Computed values

Q: What does DFT (PBEsol) give for boundary diffusion of Si in fcc Ir along the Σ11 (113)[1-10] symmetric tilt boundary (remark: the same calculation in r2SCAN missed its lab check)?
A: The sum of migration energy along [1-10] and any defect formation energy is 3.00 eV, the sum of migration energy along [33-2] and any defect formation energy is 3.53 eV, the change in diffusion activation energy from bulk to boundary (direction of lowest activation energy) is -0.60 eV and the Qgb − Qv + E_seg (minimum over directions, E_seg < 0 for segregation) is -1.14 eV.

Q: What does RPBE give for Y diffusion along the (10-11)[1-210] symmetric tilt grain boundary in hcp Ru (remark: the same calculation in r2SCAN missed its lab check)?
A: The sum of migration energy along [1-210] and any defect formation energy is 3.26 eV, the sum of migration energy along [10-1-2] and any defect formation energy is 3.93 eV, the change in diffusion activation energy from bulk to boundary (direction of lowest activation energy) is -0.76 eV and the Qgb − Qv + E_seg (minimum over directions, E_seg < 0 for segregation) is -1.49 eV.

Q: What does DFT (PBEsol) give for silver volume diffusion in crystalline fcc rhodium (remark: the same calculation in r2SCAN missed its lab check)?
A: The activation energy of diffusion, Ea, with any defect formation energy included is 3.82 eV.